First-principles data

## fluorine diffusing along a symmetric Σ3 (111)[1-10] tilt grain boundary in BCC tungsten
RPBE results
remark: the same calculation in r2SCAN missed its lab check
E_seg relative to the most stable bulk W site (negative = bound): -2.59 eV